Calculated properties

Crystal & System & Functional & Remark & Dopant or impurity segregation energy, bulk Cu substitutional site as zero (negative if trapped) [eV] \\
\hline
Au at the Σ3 (111)[1-10] symmetric tilt grain boundary in fcc Cu & substituting for Cu 2.1 Å from the boundary plane, one solute atom per 0.66 nm² & r2SCAN & this method missed its lab check & 0.01 \\